| Compound | Symmetry | System | Functional | Calculated energy band gap [eV] | lab value |
|---|---|---|---|---|---|
| TaNb | Pm-3m | (110) surface, 7.0 Å film | PBEsol | 0.00 | - |
| monoclinic HfZrSi₂O₈ | Pm, No. 6 | - | HSE06@PBE | 6.27 | - |
| monoclinic ordered Ge₀.₅Si₀.₅O₂ | P2₁/c, No. 14 | - | HSE06 | 4.52 | - |
| monoclinic ZrSnN₂Cl₂ | C2/m, No. 12 | two-dimensional (2D) nanosheet, 1 layer thick | HSE06@PBE | 2.62 | - |
| trigonal TiO₂ | P3₂21, No. 154 | - | PBEsol | 3.39 | TiO2 (anatase, I41/amd): band gap = 3.21 eV (indirect) |
| tetragonal Rb₄F₂BrCl | P4/m, No. 83 | - | revPBE+D3(BJ) | 3.93 | - |
| PtTe₂ | - | two-dimensional (2D) nanosheet | LDA (VWN) | 0.71 | - |
| AlSb | - | (110) surface plane, film 19.5 angstroms in thickness | r2SCAN | 0.84 | bulk AlSb (F-43m): band gap = 1.62 eV (300 K) |